Calculated properties

| Compound | Symmetry | System | Theory | Result |
|---|---|---|---|---|
| Sc2V3C5 | C2/m | - | PBE | incompressibility 225 GPa |
| NbSiSeBr7 | C2, No. 5 | no spin | r2SCAN+D4 | ρ 3.98 g/cc |
| TiMnN2 | P3m1, No. 156 | - | r2SCAN | ρ 5.11 g/cc; signed distance to the hull of all other phases (positive above) 40 meV atom⁻¹; atomization energy per atom 5.60 eV/atom |
| Mn4NaKP4 | P4/mmm, No. 123 | - | r2SCAN | formation energy from the elements -0.66 eV/atom |